Computed values

wurtzite GaN, mercury substitutional on gallium (HgGa), charge +1, spin 1, about Cs symmetry, nucleus: Ga with 4 N at 1.93 to 1.95 Å, 3.91 Å from the atom with the most spin, mean of 2 alike
functional: r2SCAN on HSE06 geometries
remark: the isotropic part lacks core polarization; in a test radical the isotropic part was over 25% off the all-electron value
⁶⁹Ga isotropic hyperfine coupling: -19.2 MHz
Ga-69 dipolar hyperfine constant A_dip (A∥ = A_iso + 2A_dip): 1.13 MHz